Computed values

Compound & Symmetry & Theory & Result \\
\hline
Hg$_{2}$Pb$_{2}$SSe$_{3}$ & P3m1 & PET-OMAD-S (machine-learned potential) & ΔE$_{f}$ -0.22 eV/atom \\
Ir4N & Pm-3m & MACE-MPA-0 (machine-learned potential) & G$_{Hill}$ 88.95 GPa; VRH-averaged elastic modulus E 241.5 GPa; elastic stiffness c11 458.4 GPa; elastic stiffness c12 195.1 GPa; elastic stiffness c44 68.08 GPa; ν$_{H}$ 0.358 \\